Formula; Space group; Method; Result
RhW; P-6m2; vdW-DF-C09; "single-crystal elastic constant C13 200.1 GPa; single-crystal elastic constant C33 584.2 GPa; single-crystal elastic constant C44 142.0 GPa; VRH Poisson's ratio 0.338; longitudinal wave speed cL in a polycrystal 5.391 km/s; vt (polycrystal) 2.670 km/s"
GaInS2; R3m; DFT (LDA); "single-crystal elastic constant C13 16.47 GPa; single-crystal elastic constant C33 44.33 GPa; single-crystal elastic constant C44 15.63 GPa"
Ca6PSbCl6; P4/mmm; DFT-PBE; "single-crystal elastic constant C13 12.38 GPa; single-crystal elastic constant C33 81.82 GPa; single-crystal elastic constant C44 17.81 GPa; VRH Poisson's ratio 0.230; longitudinal wave speed cL in a polycrystal 5.155 km/s; vt (polycrystal) 3.054 km/s"
B6Sb; R-3m; DFT-PBE; "single-crystal elastic constant C13 48.70 GPa; single-crystal elastic constant C33 302.3 GPa; single-crystal elastic constant C44 131.5 GPa; VRH Poisson's ratio 0.169; longitudinal wave speed cL in a polycrystal 8.949 km/s; vt (polycrystal) 5.649 km/s"
TiWCN; R3m; PW91; "single-crystal elastic constant C13 191.6 GPa; single-crystal elastic constant C33 506.6 GPa; single-crystal elastic constant C44 160.3 GPa; VRH Poisson's ratio 0.263; longitudinal wave speed cL in a polycrystal 7.050 km/s; vt (polycrystal) 4.001 km/s"
CuCdS2; P3m1; AM05; "single-crystal elastic constant C13 52.98 GPa; single-crystal elastic constant C33 120.7 GPa; single-crystal elastic constant C44 11.07 GPa; VRH Poisson's ratio 0.396; longitudinal wave speed cL in a polycrystal 4.234 km/s; vt (polycrystal) 1.758 km/s"
AlB2N2P; P3m1; DFT-r2SCAN; "single-crystal elastic constant C13 72.73 GPa; single-crystal elastic constant C33 552.7 GPa; single-crystal elastic constant C44 140.6 GPa; VRH Poisson's ratio 0.237; theoretical Vickers hardness (Hv, empirical model) 20.94 GPa; longitudinal wave speed cL in a polycrystal 11.29 km/s"
TiSSe; P3m1; PBE+D3(BJ); "single-crystal elastic constant C13 15.77 GPa; single-crystal elastic constant C33 54.81 GPa; single-crystal elastic constant C44 20.94 GPa"